Computed values

| crystal | space group | theory | formation energy [eV/atom] |
|---|---|---|---|
| Hg3STe2 | #44 | r²SCAN+D4 | -0.19 |
| Zr5Fe4Co | P4/mmm | MACE-MPA-0 (machine-learned potential) | -0.20 |
| Cd2EuSb2 | #164 | DFT-PBEsol | -0.50 |
| Cu2HfRb2Te4 | #12 | DFT-PBEsol | -0.68 |
| ScSbSe3 | R3m | rev-vdW-DF2 | -0.98 |
| AuCa2N | #63 | PET-OMat-S (machine-learned potential) | -0.84 |
| niobium diarsenide (NbAs2) | #12 | DFT-PBEsol | -0.60 |
| AsAu5Ba2Sb2 | #115 | DFT-r2SCAN | -0.56 |